[PBEsol+DMFT] ZrCrAlC (space group P-6m2, No. 187), (11-20) facet, 4.6 Å thick layer: theoretical bandgap = 0.00 eV
[DFT (PBEsol)] Fe4Pt3Ni9 (space group Cmmm, No. 65), neutral platinum-site vacancy (V(Pt)) (site 1 of 2), 32-atom host supercell: D(E) averaged from about 0.4 eV below to about 0.4 eV above E_F = 0.891 states/eV per atom, degree of spin polarisation around E_F = -53.94 %, net spin magnetisation per cell = 37.55 μB, maximum site-projected spin moment = 3.039 μB
[BLYP] Cd7S2Se3Te2 (space group Cm), Cl substituting for Te (site 1 of 2), 1 in 6 (remark: doubtful: it includes the strain energy of another functional's geometry): substitution energy = -0.71 eV
[HSEsol] Ag4Cu (space group I4/mmm), neutral Cu-on-Ag antisite (next to 8 Ag and 4 Cu), 25-atom cell: D(E) averaged from about 0.4 eV below to about 0.4 eV above E_F = 0.224 states/eV per atom